Computed values

A freestanding sheet of AsP5 [Cm] (1 monolayer) was studied in r2SCAN+rVV10, where its mean electron effective mass equals 0.20 electron masses. Within DFT (r2SCAN), ordered Zn0.5Cd0.5GeN2 [Pc] is found to have a mean electron effective mass of 0.17 electron masses. Br2IIr [C2] was studied in hybrid DFT (HSE06) (remark: doubtful), where its mean electron effective mass equals 0.90 electron masses. Within DFT (PBEsol), AcHO2 [P2_1/m] is found to have a mean electron effective mass of 0.38 electron masses. Within DFT (PBEsol), NaBeP (sodium beryllium phosphide) [P4/nmm] (remark: doubtful) is found to have a mean electron effective mass of 0.42 electron masses. Within TASK, ScInSe2 (scandium indium selenide) [R-3m] is found to have a mean electron effective mass of 0.81 electron masses. Al2S2Se [C2/m] was studied in HSE06+D3, where its mean electron effective mass equals 0.62 electron masses. Sr2CdO3 (strontium cadmium oxide) [Immm] was studied in DFT (r2SCAN), where its mean electron effective mass equals 0.34 electron masses. SnPbTi2O6 [I4mm] was studied in TASK (remark: doubtful), where its mean electron effective mass equals 1.15 electron masses. NaInSe2 (sodium indium selenide) [R-3m] was studied in DFT (PBEsol), where its mean electron effective mass equals 0.34 electron masses. ordered Na2Mg0.5Zn0.5Cl2Br2 [Immm] was studied in rMS-RPBEl, where its mean electron effective mass equals 0.54 electron masses. Within vdW-DF-C09, MgBiS2Br [C2/m] is found to have a mean electron effective mass of 0.38 electron masses. Ga2O5Si [Cmcm] was studied in hybrid DFT (HSE06), where its mean electron effective mass equals 0.35 electron masses. A sheet of InTaOBr4 [C2] (2 layers) was studied in DFT (PBEsol), where its mean electron effective mass equals 0.44 electron masses. Within HLE17, Mg3Cd3SSe5 [Cm] is found to have a mean electron effective mass of 0.23 electron masses. Within r2SCAN+rVV10, MgMn2O8 (magnesium manganese oxide) [P-3m1] is found to have a mean electron effective mass of 2.85 electron masses. AgITe [C2/m] was studied in LAK (remark: doubtful), where its mean electron effective mass equals 0.26 electron masses. Within TASK, a freestanding sheet of ordered W0.5Mo0.5S1.5Te0.5 [Pm] (1 monolayer) is found to have a mean electron effective mass of 0.47 electron masses. Within WC, AgAlSiTe2Se2 [C2] (remark: doubtful) is found to have a mean electron effective mass of 0.19 electron masses. HfSe2 (hafnium selenide) [C2/m] was studied in optB88-vdW (remark: doubtful), where its mean electron effective mass equals 0.41 electron masses. Within DFT (PBEsol), ordered AlAs0.25Sb0.75 [P3m1] (remark: doubtful: the gap is so narrow that the bands may be inverted) is found to have a mean electron effective mass of 0.11 electron masses. Within DFT (r2SCAN), MoGaO3 (molybdenum gallium oxide) [C2/c] (remark: not the ground state) is found to have a mean electron effective mass of 0.40 electron masses. Au4ZnCdSi2Se8 [Pm] was studied in DFT (r2SCAN) (remark: doubtful), where its mean electron effective mass equals 0.37 electron masses. Li2SiTeSe2 [Cmc21] was studied in AK13 (remark: doubtful), where its mean electron effective mass equals 1.20 electron masses. Within DFT (LDA), Ba2Sr2SeTe3 [Cmmm] (remark: doubtful) is found to have a mean electron effective mass of 0.37 electron masses. Within sX-LDA, Be3SSe2 [C2/m] (remark: doubtful) is found to have a mean electron effective mass of 0.47 electron masses. InCrO3 (indium chromium oxide) [R-3] was studied in DFT (r2SCAN), where its mean electron effective mass equals 0.35 electron masses. Ag2BeSeSiTe3 [P1] was studied in DFT (PBEsol) (remark: doubtful), where its mean electron effective mass equals 0.27 electron masses. Within MS2, YAlNb2O8 [C2] (remark: doubtful) is found to have a mean electron effective mass of 2.64 electron masses. AcBLi2S4 [I-42m] was studied in DFT (r2SCAN), where its mean electron effective mass equals 0.44 electron masses. Within rVV10, Cu2HfSe3 (copper hafnium selenide) [P2_1/m] is found to have a mean electron effective mass of 0.44 electron masses. Within mTASK, ordered ZnSn0.5Ge0.5WO6 [P-3] is found to have a mean electron effective mass of 1.28 electron masses.